Computed values

As2HfO8Sr (C2/m) was studied in r2SCAN, with faces that a learned potential relaxed and DFT didn't, where its 5 nm particle formation energy from slabs optimized with a machine learning potential rather than DFT equals -2.287 eV/atom.
O32Rb2Ta15 (R-3) was studied in r2SCAN, with faces that a learned potential relaxed and DFT didn't, where its 5 nm particle formation energy from slabs optimized with a machine learning potential rather than DFT equals -2.779 eV/atom.
Within r2SCAN+rVV10, with faces that a learned potential relaxed and DFT didn't, As3Ge3Rb (Pnma) is found to have a 5 nm particle formation energy from slabs optimized with a machine learning potential rather than DFT of -0.140 eV/atom.
PdTe5 (P2/m) was studied in r2SCAN, with faces that a learned potential relaxed and DFT didn't, where its 5 nm particle formation energy from slabs optimized with a machine learning potential rather than DFT equals -0.033 eV/atom.